low-density a-InGaZnO4 (ρ = 4.75 g/cm³), O atom (bonded to 2 Ga and 1 Zn; 3.14 Å from the defect) at interstitial H (charge -1; as a hydroxyl; nearest metals Zn at 2.6 Å, Zn at 2.6 Å, In at 2.7 Å, Ga at 2.8 Å and Ga at 3.1 Å) / r²SCAN (remark: not checked against measurements; a learned potential made the glass; metals trap two of the electrons, and in HSE06 such forms are almost never as stable as charge +1; without the cell's charged background, about 0.2 eV higher per unit of positive charge; with the core hole its sign may differ) / initial-state ΔBE(O 1s) vs. the O mean in the defect-free film 0.15 eV / ΔEB(O 1s, initial state) with respect to the same site in the defect-free cell -0.38 eV